Computed values

Within DFT-PBEsol, a neutral Nb-on-Al antisite in AlNbO4 [I-4m2] (30-atom cell, from the pure elements) is found to have a ΔEf of 1.06 eV.
Within DFT (LDA), neutral antisite scandium on the bismuth sublattice (Sc_{Bi}) in ScBiO2S [P-6m2, #187] (30-atom cell, chemical potentials of the pure elements) (remark: doubtful: it includes the strain energy of another functional's geometry) is found to have a ΔEf of -5.71 eV.
A neutral vacant oxygen site (Va_{O}) (site 2 of 2) in SrCaAu4O8 (strontium calcium gold oxide) [I-4, #82] (28-atom cell, chemical potentials of the pure elements) was studied in SevenNet-l3i5+D3(BJ) (machine-learned potential), where its ΔEf equals 1.73 eV.
A neutral Al vacancy in AlBN2 [R3m] (28-atom cell, from the pure elements) was studied in MACE-MPA-0 (machine-learned potential), where its ΔEf equals 5.29 eV.
Within MACE-MPA-0 (machine-learned potential), a neutral vacant oxygen site (Va_{O}) (next to 2 Sn) in Ba2TiSnO6 (barium titanium tin oxide) [Amm2, #38] (30-atom cell, chemical potentials of the pure elements) is found to have a ΔEf of 3.82 eV.
Within SCAN, a neutral vacant nickel site (Va_{Ni}) in δ-Al3Ni2 (supercell size: 30 atoms, chemical potential limit: Ni-rich) (remark: doubtful: it includes the strain energy of another functional's geometry) is found to have a ΔEf of 2.41 eV.
Neutral antisite zinc on the magnesium sublattice (Zn_{Mg}) (site 3 of 3) in Mg3Zn3S5Se [P3m1, #156] (36-atom cell, chemical potentials of the pure elements) was studied in DFT-r2SCAN, where its ΔEf equals 1.37 eV.
A neutral fluorine interstitial defect (F_{i}) in PtSSe [P3m1, #156] (24-atom cell, chemical potentials of the pure elements) was studied in PBE+D3(BJ), where its ΔEf equals -1.01 eV.
A neutral vacant phosphorus site (Va_{P}) (site 2 of 4) in Hf3Si3P8 [Imm2, #44] (28-atom cell, chemical potentials of the pure elements) was studied in DFT-PBEsol (remark: doubtful: it includes the strain energy of another functional's geometry), where its ΔEf equals 1.10 eV.
Within DFT (LDA), a neutral vacant silicon site (Va_{Si}) (4-fold site) in Si2CGe [R3m, #160] (28-atom cell, chemical potentials of the pure elements) is found to have a ΔEf of -2.07 eV.
A neutral vacant copper site (Va_{Cu}) (site 1 of 2) in LiCu3 intermetallic [Fmmm, #69] (-0.5% biaxial (110) strain, 32-atom supercell, Cu-rich conditions) was studied in DFT-PBE, where its ΔEf equals 0.96 eV.
A neutral Se vacancy in Mo2S3Se [Pmn21] (24-atom cell, from the pure elements) was studied in DFT (LDA) (remark: doubtful: it includes the strain energy of another functional's geometry), where its ΔEf equals 2.88 eV.
Neutral antisite arsenic on the phosphorus sublattice (As_{P}) in Al4AsSb2P [Pm, #6] (32-atom cell, chemical potentials of the pure elements) was studied in DFT-PBE, where its ΔEf equals 0.07 eV.
Within r²SCAN+rVV10, a neutral Se-on-S antisite (next to 3 Zr) in ZrSnS2Se2 [P3m1] (24-atom cell, from the pure elements) (remark: doubtful: it includes the strain energy of another functional's geometry) is found to have a ΔEf of 0.48 eV.
A neutral vacant tin site (Va_{Sn}) (site 1 of 2) in Sn2Ge3Si3 [Pm, #6] (32-atom cell, chemical potentials of the pure elements) was studied in DFT-PBE (remark: doubtful), where its ΔEf equals 1.90 eV.
A neutral N vacancy in LiSiNO [Pca21] (32-atom cell, from the pure elements) was studied in MACE-MPA-0 (machine-learned potential), where its ΔEf equals 4.89 eV.
Neutral antisite phosphorus on the aluminum sublattice (P_{Al}) in InGa3Al2P6 (indium gallium aluminum phosphide) [P-4m2, #115] (24-atom cell, chemical potentials of the pure elements) was studied in DFT-PBE (remark: doubtful: it includes the strain energy of another functional's geometry), where its ΔEf equals 2.94 eV.
A neutral Sn vacancy in SnSiO4 [P-421m] (24-atom cell, from the pure elements) was studied in SCAN (remark: doubtful: it includes the strain energy of another functional's geometry), where its ΔEf equals 10.37 eV.
Within DFT-PBEsol, a neutral H interstitial in Sr2InAl7 [C2] (30-atom cell, from the pure elements) is found to have a ΔEf of 0.26 eV.
Within DFT-r2SCAN, neutral interstitial tantalum (Ta_{i}) in TaAsO5 [P4/nmm, #129] (28-atom cell, chemical potentials of the pure elements) (remark: doubtful: it includes the strain energy of another functional's geometry) is found to have a ΔEf of 0.00 eV.
A neutral vacant tungsten site (Va_{W}) (next to 6 Te) in WSTe [P-6m2, #187] (36-atom cell, chemical potentials of the pure elements) was studied in r²SCAN+rVV10, where its ΔEf equals 2.44 eV.
Within DFT-PBEsol, neutral interstitial carbon (C_{i}) in Ti4C3N [Pm-3m, #221] (32-atom cell, chemical potentials of the pure elements) is found to have a ΔEf of 3.67 eV.
Within PBE+D3(BJ), neutral interstitial selenium (Se_{i}) in WMo3Se8 (tungsten molybdenum selenide) [P-6m2, #187] (36-atom cell, chemical potentials of the pure elements) is found to have a ΔEf of 2.38 eV.
A neutral vacant tellurium site (Va_{Te}) in PdTe2 (palladium telluride) [P-3m1, #164] (supercell size: 27 atoms, chemical potential limit: Te-rich) was studied in DFT-PBEsol, where its ΔEf equals 1.75 eV.
Within DFT-PBEsol, a neutral O vacancy (site 2 of 2) in Ga3AlO6 [R3] (40-atom cell, from the pure elements) is found to have a ΔEf of 4.97 eV.
A neutral vacant cadmium site (Va_{Cd}) (site 2 of 2) in MgCd2ZnO4 (magnesium cadmium zinc oxide) [R3m, #160] (32-atom cell, chemical potentials of the pure elements) was studied in MACE-MPA-0+D3(BJ) (machine-learned potential), where its ΔEf equals 4.17 eV.
A neutral vacant indium site (Va_{In}) in Al2InN3 (aluminum indium nitride) [Cmc2_1, #36] (48-atom cell, chemical potentials of the pure elements) was studied in SevenNet-l3i5 (machine-learned potential), where its ΔEf equals 5.27 eV.
Within MACE-MPA-0 (machine-learned potential), neutral antisite titanium on the tantalum sublattice (Ti_{Ta}) in TaTi3Si4 (tantalum titanium silicide) [Pmmm, #47] (32-atom cell, chemical potentials of the pure elements) is found to have a ΔEf of -0.67 eV.
A neutral Cl-on-P antisite in Cd2PCl [R3m] (28-atom cell, from the pure elements) was studied in DFT-PBE (remark: doubtful: it includes the strain energy of another functional's geometry), where its ΔEf equals -1.74 eV.
Within PBE+D3(BJ), a neutral vacant vanadium site (Va_{V}) in MoVS4 (molybdenum vanadium sulfide) [P-6m2, #187] (24-atom cell, chemical potentials of the pure elements) is found to have a ΔEf of 5.34 eV.
A neutral vacant nickel site (Va_{Ni}) in Ni2Si (nickel silicide) [Fm-3m, #225] (supercell size: 24 atoms, chemical potential limit: Ni-rich) was studied in DFT-r2SCAN, where its ΔEf equals 1.60 eV.
A neutral vacant arsenic site (Va_{As}) (next to 1 Al and 3 In) in In2Al2PAs3 [R3m, #160] (32-atom cell, chemical potentials of the pure elements) was studied in PET-OMat-S (machine-learned potential), where its ΔEf equals 2.16 eV.